r2SCAN run on tetragonal Zn5Au3Ir (I4mm, no. 107) finished: shear modulus G = 35 GPa, Young modulus = 96 GPa
PBE run on tetragonal Ir2CeGe2 (P4/nmm, no. 129) finished: calculated band-gap energy = 0.0 eV
r2SCAN run on tetragonal TcLiAs (P4/nmm, no. 129) finished: heat of formation = -0.3 eV/atom
HSE06 run on cubic TaMgLaBaO6 (F-43m, no. 216) finished: calculated smallest direct gap = 5.11 eV, mass per unit volume = 7.39 g/cm3, energy above the lowest-energy combination of other phases = 69 meV per atom
PBE run on tetragonal tin monosulfide (I41md, no. 109) finished: mass per unit volume = 4.86 g/cm3, energy above the lowest-energy combination of other phases = 193 meV per atom, cohesive energy (E_coh) = 3.38 eV/atom, total DOS at the Fermi energy = 0.12 per eV per atom; vs observed: SnS (Pnma): cohesive energy 682 kJ/mol, or 3.53 eV per atom (heats of formation); SnS (herzenbergite, Pnma): density 5.197 g/cm³ (calculated from cell, X-ray)
an independent-particle absorption spectrum (r²SCAN, shifted to HSE06's gap) run on Ga3Al5O12 (R3), gap: HSE06, wavelength: 589, thickness: 500 finished: calculated absorption onset offset E_onset − Eg = 0.11 eV, polarization anisotropy of the absorption onset = 0.01 eV, absorption coefficient at 589 nm = 0.00 per μm, theoretical maximum solar cell efficiency for a film 500 nm thick = 0.0 %, reciprocal dispersive power = 72.6
r2SCAN run on tetragonal Co2UGe2 (I4/mmm, no. 139) finished: heat of formation = -0.4 eV/atom
r²SCAN+rVV10 run on orthorhombic SnCdTl2Se4 (Cmcm, no. 63) finished: mass per unit volume = 7.13 g/cm3, energy above the lowest-energy combination of other phases = -18 meV per atom, cohesive energy (E_coh) = 3.10 eV/atom; vs observed: SnCdTl2Se4 (α, tetragonal, I-42m): density 7.144 g/cm³ (from X-ray lattice parameters)
a study of an altermagnet's splitting in HSE06 (with r²SCAN+rVV10's k-mesh correction) run on hexagonal Mn3SeS2 (P-62m, no. 189) finished: average altermagnetic splitting ⟨ΔE⟩ from HSE06 = 0.273 eV
HSE06 run on tetragonal BeYbO2 (I-42d, no. 122) finished: calculated band-gap energy = 3.1 eV
r²SCAN+D4 run on monoclinic PBrCl3 (Cm, no. 8) finished: magnetization M = 0.0 Bohr magnetons per atom
r2SCAN run on triclinic SnHg2F6 (P-1, no. 2) finished: heat of formation = -2.1 eV/atom